Calculated properties

Calculations on the dissociation step *CNH$_2$ → *NH$_2$ + *C on the (0001) facet of Co with RPBE//rev-vdW-DF2 (remark: not checked against measurements) yield a reaction energy for separately adsorbed reactants and products of 0.66 eV.